[HSE06] rutile GeO2, Ga_Ge-Si_Ge complex, charge +1, spin 1, about Cs symmetry, nucleus: O with 2 Ge at 1.98 to 2.01 Å and 1 Ga at 2.10 Å, with the most spin: isotropic hyperfine parameter a for ¹⁷O = -27.9 MHz, A_dip(¹⁷O) (A∥ = A_iso + 2A_dip) = -64.1 MHz, eQV_zz/h at the ¹⁷O nucleus = -12.0 MHz, asymmetry parameter of the electric-field-gradient (EFG) tensor = 0.36, net unpaired spin inside the atomic Voronoi polyhedron = 0.846 electrons, net s-electron spin within the atom's projector augmented-wave sphere = 0.013 electrons
[PBEsol on HSE06 geometries] HfO2 in No. 29, C_O-Mg_Hf complex, charge +1, spin 1/2, on the O site with 3 Hf at a mean 2.10 Å, about C1 symmetry, nucleus: O with 4 Hf at 2.09 to 2.29 Å, 2.59 Å from the atom with the most spin (remark: the electron may be partly the host's own): isotropic hyperfine parameter a for ¹⁷O = -7.01 MHz, A_dip(¹⁷O) (A∥ = A_iso + 2A_dip) = -3.44 MHz, eQV_zz/h at the ¹⁷O nucleus = -1.22 MHz, net unpaired spin inside the atomic Voronoi polyhedron = 0.027 electrons
[PBEsol on HSE06 geometries] B4 ZnO, Pd_Zn, charge 0, spin 1, about Cs symmetry, nucleus: O with 3 Zn at 1.93 to 1.97 Å and 1 Pd at 2.13 Å, 2.13 Å from the atom with the most spin, mean of 2 alike: isotropic hyperfine parameter a for ¹⁷O = -8.27 MHz, A_dip(¹⁷O) (A∥ = A_iso + 2A_dip) = -6.88 MHz, eQV_zz/h at the ¹⁷O nucleus = -0.90 MHz, net unpaired spin inside the atomic Voronoi polyhedron = 0.121 electrons
[PBEsol on HSE06 geometries] α-Al2O3 in No. 167, Cl_O-F_O complex, charge +1, spin 1/2, about C1 symmetry, nucleus: O with 4 Al at 1.77 to 2.20 Å, 2.2 Å from the atom with the most spin (remark: this charge is never the stable one): isotropic hyperfine parameter a for ¹⁷O = -130 MHz, A_dip(¹⁷O) (A∥ = A_iso + 2A_dip) = -12.1 MHz, eQV_zz/h at the ¹⁷O nucleus = -2.15 MHz, net unpaired spin inside the atomic Voronoi polyhedron = 0.096 electrons
[HSE06] ordered Hf0.5Zr0.5O2 in No. 7, F_O-Ti_Hf complex, polar orthorhombic phase, Hf and Zr in alternate (001) planes, charge +2, spin 1/2, on the O site with 1 Hf and 2 Zr at a mean 2.11 Å, about C1 symmetry, nucleus: O with 1 Ti at 2.10 Å, 1 Hf at 2.16 Å, 1 O at 2.22 Å and 1 Zr at 2.36 Å, with the most spin: isotropic hyperfine parameter a for ¹⁷O = -63.6 MHz, A_dip(¹⁷O) (A∥ = A_iso + 2A_dip) = -92.0 MHz, eQV_zz/h at the ¹⁷O nucleus = -8.53 MHz, asymmetry parameter of the electric-field-gradient (EFG) tensor = 0.14, net unpaired spin inside the atomic Voronoi polyhedron = 0.586 electrons, net s-electron spin within the atom's projector augmented-wave sphere = 0.012 electrons
[PBEsol on HSE06 geometries] ZrSiO4 in I41/amd, La on Zr's site next to a vacancy of O, charge -2, spin 1/2, about Cs symmetry, nucleus: O with 1 Si at 1.62 Å, 1 Zr at 2.10 Å and 1 La at 2.47 Å, 5.19 Å from the atom with the most spin, mean of 2 alike: isotropic hyperfine parameter a for ¹⁷O = -5.76 MHz, A_dip(¹⁷O) (A∥ = A_iso + 2A_dip) = -0.86 MHz, eQV_zz/h at the ¹⁷O nucleus = -3.40 MHz, net unpaired spin inside the atomic Voronoi polyhedron = 0.018 electrons
[HSE06] tetragonal TiSrO3 in No. 140, Os_Ti, charge +2, spin 1, about C1 symmetry, nucleus: O with 2 Ti at 1.87 to 2.05 Å and 2 Sr at 2.69 to 2.70 Å, 4.29 Å from the atom with the most spin (remark: some of the distortion may be the host's own): isotropic hyperfine parameter a for ¹⁷O = -0.69 MHz, A_dip(¹⁷O) (A∥ = A_iso + 2A_dip) = -0.74 MHz, eQV_zz/h at the ¹⁷O nucleus = -0.99 MHz, asymmetry parameter of the electric-field-gradient (EFG) tensor = 0.20, net unpaired spin inside the atomic Voronoi polyhedron = 0.008 electrons, p-orbital spin population in the atom's PAW sphere = 0.006 electrons
[r2SCAN on HSE06 geometries] monoclinic ZrO2, Mg_Zr-Ti_Zr complex, charge -1, spin 1/2, about C1 symmetry, nucleus: O with 2 Zr at 2.01 to 2.04 Å and 1 Mg at 2.10 Å, 2.71 Å from the atom with the most spin (remark: this charge is never the stable one; in a test radical the isotropic part was over 25% off the all-electron value): isotropic hyperfine parameter a for ¹⁷O = -11.0 MHz, A_dip(¹⁷O) (A∥ = A_iso + 2A_dip) = -10.5 MHz